Simulation summary

1. gas-phase ligand substitution of GaF3 with SiH3N(CH3)2, giving Ga(N(CH3)2)F2 and releasing SiH3F: ωB97X-D3(BJ) reaction entropy change ΔS at 298 K and a pressure of 1 bar -6.7 J/(mol K), vibrational zero-point term in ΔrH 0.6 kJ mol⁻¹
2. atomic N adsorbed on TiN(111), with a full layer of O in the places of the next N, surface coverage 1.08 /nm²: r2SCAN+rVV10 (remark: not checked against measurements; an idealized termination; a bond of the surface opens) E_ads (negative for stable adsorption) -1.86 eV, adsorption energy referenced to half a gas-phase N2 molecule 2.94 eV
3. a bilayer of α-In2Se3-type Ga2S3 (fourfold side down) on α-In2Se3-type Ga2S3 (fourfold side up) sliding from AcBbA BcCaB to AcBbA CaAbC stacking, sites lettered from the bottom, anions in capitals: optB86b-vdW (remark: not checked against measurements; sensitive to the choice of valence shells; a change to the β form may be easier than sliding) energy barrier for interlayer sliding 14.40 meV per unit cell, sliding energy barrier per unit area 1.276 meV/Å^2
4. N2H4 adsorbed on a free monolayer of WSe2, coverage 0.66 per nm², intact: HSE06-D3//r2SCAN+rVV10 (remark: not checked against measurements) E_ads (negative for stable adsorption) -0.33 eV